DFT results

Compound & Symmetry & Case & Method & Remark & Result & experiment \\
\hline
ordered InSe$_{0.5}$S$_{0.5}$ & - & 2D slab, two layers, parallel, Se over S & PBE+D2 & doubtful & electron affinity 4.86 eV & - \\
ZnIn2S4 & - & sheet & r²SCAN+D3(BJ) & doubtful & work function 6.77 eV & - \\
GeSb$_{2}$S$_{4}$ & - & 2D slab, two layers, turned 180°, S over a deeper S & MS2 & doubtful & work function 4.79 eV & - \\
Co$_{6}$NiPd & Pmm2, #25 & 1 + 1 superlattice & r²SCAN+rVV10 & - & magnetic moment 1.50 μB per atom & - \\
Zn$_{2}$PBr & - & 2D slab & RPBE & - & calculated band gap 0.49 eV & - \\
Mg6SSe5 & Cm & - & DFT-r2SCAN & - & hole mass (harmonic mean over directions) 0.722 m_e & - \\
SiGeN$_{2}$O & Cm, #8 & 1 + 1 superlattice & DFT (LDA) & - & density 3.800 g/cm³; mean distance to the nearest neighbour 1.708 Å; lattice constant a 5.610 Å; lattice constant b 9.072 Å; lattice constant c 4.971 Å; β of the conventional cell 90.50 ° & - \\
K$_{2}$SnGeSb$_{2}$ & P3m1, #156 & 1 + 1 superlattice & DFT-PBEsol & - & volume 33.6 Å³ per atom & - \\
AlGaN2 & P3m1 & 3 + 3 superlattice & PET-OMat-S (machine-learned potential) & - & volume 11.2 Å³ per atom & - \\
ThPSe & P4/nmm, #129 & - & MACE-MPA-0 (machine-learned potential) & - & formation energy -1.44 eV per atom & - \\
ordered In$_{0.5}$Ga$_{0.5}$S & - & 2D slab, two layers, turned 180°, S over Ga & DFT-HSE06 & - & calculated band gap 2.40 eV & - \\
SnS$_{2}$ & - & 2D slab, two layers, turned 180°, S over Sn & PBE+D3(BJ) & - & lattice constant a 3.659 Å; mean distance to the nearest neighbour 2.580 Å; height between the outermost atoms 8.820 Å; spacing of the two layers' centres 5.857 Å & - \\
ZrTiSi$_{2}$N$_{4}$O$_{2}$ & P1, #1 & 1 + 1 superlattice & DFT-PBE & - & electron effective mass 2.81 electron masses & - \\
wurtzite AlSb & P63mc & - & PBE+D3(BJ) & - & formation energy -0.07 eV per atom & AlSb (F-43m): formation enthalpy = -50.4 kJ/mol, or -0.261 eV/atom (298 K) \\
Ru2NiPtGeSi3 & Pm & 1 + 1 superlattice & revPBE & - & density of states within about 0.4 eV of the Fermi level 0.294 states/eV per atom & - \\
ordered Mg$_{0.5}$Cd$_{0.5}$Cl$_{2}$ & C2/m, #12 & - & DFT-r2SCAN & - & calculated band gap 4.43 eV & - \\